Computed values

When an V adatom on free-standing bicrystalline graphene with a pentagon-heptagon tilt boundary, θ = 21.8° is calculated with rev-vdW-DF2 on r²SCAN+rVV10 geometries (remark: the same calculation in r2SCAN+rVV10 missed its lab check), the adsorption energy at the most stable site, relative to the isolated atom (positive = bound) is 1.97 eV, the ETS (through-sheet penetration, free atom = 0) is 1.98 eV, the ΔE_min (ref. adatom on pristine sheet) is -0.71 eV and the energy at the through-sheet saddle point with respect to an adatom on the defect-free sheet is 3.24 eV.
When free-standing defect-free h-BN monolayer with one Ti adatom, at 2% biaxial tensile strain is calculated with RPBE on r²SCAN+rVV10 geometries (remark: the same calculation in r2SCAN+rVV10 missed its lab check), the adsorption energy at the most stable site, relative to the isolated atom (positive = bound) is 0.47 eV and the ETS (through-sheet penetration, free atom = 0) is 4.11 eV.